## Ba₈P₅Br (space group I-4, #82), temperature: 300, mass of: Br, mass: 16.0
Boltzmann equation in r2SCAN+rVV10, with Br's mass set to 16 results
share of the lattice thermal conductivity that is tunnelling between modes at 300 K by the Boltzmann equation in r2SCAN, with one element's mass changed: 11.87 %
share of the heat-carrying phonons' scattering that is by four-phonon collisions at 300 K by the Boltzmann equation in r2SCAN, with one element's mass changed: 8.4 %
free path beyond which half of the heat is carried at 300 K by the Boltzmann equation in r2SCAN, with one element's mass changed: 32.7 nm
lattice thermal conductivity along a at 300 K by the Boltzmann equation in r2SCAN, with one element's mass changed: 1.34 W/(m K)
lattice thermal conductivity along b at 300 K by the Boltzmann equation in r2SCAN, with one element's mass changed: 1.34 W/(m K)
lattice thermal conductivity along c at 300 K by the Boltzmann equation in r2SCAN, with one element's mass changed: 1.44 W/(m K)

## Ta₅Sb₄ (space group I4/m, #87)
r2SCAN+rVV10 results
shear modulus: 64 GPa
Young's modulus: 162 GPa

## BaGe₇N₁₀ (space group Pc, #7)
hybrid DFT (HSE06) results
net magnetic moment: 0.00 μB per atom

## MoNb₁₅O₄₀F (space group C2, #5)
Meep, on r2SCAN with the gap of HSE06 results
efficiency of a flat lens's zone at 633 nm: 42 %

## Fe5Ir (space group Cmmm), (110) surface
DFT (r2SCAN) results
surface energy: 2.59 J/m²

## Pb₅TlCa₂ (space group Pbam, #55)
r2SCAN+rVV10 results
volume: 28.8 Å³ per atom

## Zr₅O₂ (space group C2/c, #15)
DFT (r2SCAN) results
product of λ and the phonons' mean square energy in r2SCAN, with any correction for spin-orbit coupling: 177 meV²
logarithmic mean energy of the phonons that couple in r2SCAN, with any correction for spin-orbit coupling: 19.8 meV

## Zr5ZnSn3 (space group P63/mcm), (11-22) surface
DFT (r2SCAN) results
work function: 3.92 eV

## La₄Sr₃O₉ (space group Cc, #9)
hybrid DFT (HSE06) results
remark: without LO-TO splitting
highest zone-center phonon frequency: 522 cm⁻¹

## SnAgTe₂ (space group P4/mmm, #123), (101) surface
r2SCAN+rVV10 results
remark: perhaps lowered by a distortion
surface energy: 0.48 J/m²

## Zr₃C₂Bi (space group P6₃/mmc, #194)
DFT (r2SCAN) results
shear modulus: 83 GPa
Young's modulus: 210 GPa

## Ga₄Ta₂C₅ (space group R-3m, #166)
DFT (r2SCAN) results
bulk modulus: 191 GPa